## fluorinated m-HfO2(001) with 7.6 bridging F/nm², surface F atom (bonded to 2 Hf, and to Hf of the adsorbate; 0.1 Å above the adsorbate-free surface's top heavy atom) beside intact adsorbed Hf(NMe2)4, at a coverage of 0.95/nm²
HSE06 ΔSCF on r2SCAN+rVV10 geometries results
remark: its lab check passed, but had no case like this; one of several forms of this termination; the surface is metastable, as it has a lower form
EB(F 1s) (adsorbate-free surface E_vac = 0, calibrated to one experimental line): 691.35 eV